Computed values

Crystal	Space group	Functional	Thermal expansion coefficient along the a axis at 300 K [ppm/K]	Coefficient of linear thermal expansion (CLTE) parallel to b at 300 K [ppm/K]	c-axis CTE at 300 K [ppm/K]	experiment
BaO₂Zn	P3₁21, No. 152	r2SCAN meta-GGA	7.6	7.6	14.1	-
tetragonal PbTiO3	P4mm	r2SCAN meta-GGA	8.9	8.9	1.4	linear thermal expansion coefficient -4.5 10⁻⁶/K (298 to 623 K), linear thermal expansion coefficient -54.2 10⁻⁶/K (tetragonal perovskite, along c)
Al₄As₄SeZn	R3m, No. 160	r2SCAN meta-GGA	5.0	5.0	5.5	-
mu-Fe₆Ta₇	-	r2SCAN meta-GGA	7.3	7.3	3.6	-
tetragonal Ge₃Nb₅	-	r2SCAN meta-GGA	6.3	6.3	10.6	-
FeB-type BTi	-	r2SCAN meta-GGA	5.5	5.5	6.9	linear thermal expansion coefficient 8.6 10⁻⁶/K
Ta5Ni4P4	I4/m	r2SCAN meta-GGA	7.1	7.1	8.7	-
O₅Se₂Zn	Pbcn, No. 60	r2SCAN meta-GGA	5.2	6.6	19.8	-
Ge₂OSc₄	I4/mmm, No. 139	r2SCAN meta-GGA	0.7	0.7	39.0	-
CoRu	Pmma, No. 51	r2SCAN meta-GGA	12.5	8.3	10.1	-
BGa₇N₈	Cm, No. 8	r2SCAN meta-GGA	3.3	5.6	4.0	-
Al₃GaO₆	R-3, No. 148	r2SCAN meta-GGA	5.6	5.6	6.6	-
Ce2RhIn8	P4/mmm	r2SCAN meta-GGA	13.8	13.8	14.5	-
bulk Janus 3R-MoSSe	-	r2SCAN+rVV10	6.4	6.4	10.1	-
orthorhombic NiGe	Pnma	r2SCAN meta-GGA	11.7	6.5	18.2	-
HfGeO4	I41/a	r2SCAN meta-GGA	3.4	3.4	7.2	-
CuLa₄O₇	C2/m, No. 12	r2SCAN meta-GGA	9.2	10.1	16.0	-
BaNiO₂	Cmcm, No. 63	r2SCAN+U	17.0	4.2	24.0	-
Bi₄In₂S₉	P-3c1, No. 165	r2SCAN+rVV10	9.2	9.2	11.6	-
Al6Ge5	R-3c	r2SCAN meta-GGA	8.7	8.7	8.4	-
hexagonal Si₃Ti₅	-	r2SCAN meta-GGA	4.8	4.8	13.7	linear thermal expansion coefficient 7 10⁻⁶/K (hexagonal, in the basal plane, 298 to 1273 K), linear thermal expansion coefficient 15.6 10⁻⁶/K (hexagonal, along c, 298 to 1273 K)
ε-OTi	-	r2SCAN+U	7.5	7.5	11.7	OTi (cubic, Fm-3m): linear thermal expansion coefficient 7.6 10⁻⁶/K (293 to 333 K, quenched from 1000 C, vacancy-containing, X-ray powder diffraction); OTi (halite type, Fm-3m): linear thermal expansion coefficient 9.19 10⁻⁶/K
Ti2GeSi	P21/m	r2SCAN meta-GGA	6.9	8.9	11.4	-
C40 Si₂Ta	-	r2SCAN meta-GGA	7.2	7.2	7.1	linear thermal expansion coefficient 8.9 10⁻⁶/K (hexagonal, in the basal plane, 293 to 1273 K), linear thermal expansion coefficient 8.8 10⁻⁶/K (along c, 293 to 1273 K)
Ca₂Ga₂O₅	Ima2, No. 46	r2SCAN meta-GGA	24.0	1.6	5.8	-
chalcopyrite As₂CdGe	-	r2SCAN+rVV10	8.6	8.6	1.1	-
V3S	P42/nbc	r2SCAN meta-GGA	6.7	6.7	11.1	-
Bi₂MgO₆	P4₂/mnm, No. 136	r2SCAN meta-GGA	5.4	5.4	6.6	-
Au₂O₄Sr	I4₁/a, No. 88	r2SCAN meta-GGA	10.3	10.3	5.3	-
chalcopyrite ZnSiAs2	I-42d	r2SCAN meta-GGA	7.7	7.7	4.1	-
CuMoO4	P-1	r2SCAN meta-GGA	37.0	-3.2	7.0	-
GdFeO3-type O₃TiY	-	r2SCAN+U	-0.1	15.7	13.1	-